## triclinic ordered Sc0.375In0.125Ga0.5N (space group No. 1)
DFT-PBE results
remark: doubtful: it includes the strain energy of another functional's geometry
alloy formation enthalpy from the Cm parent compounds InGaN2 and ScGaN2: 2.351 meV atom⁻¹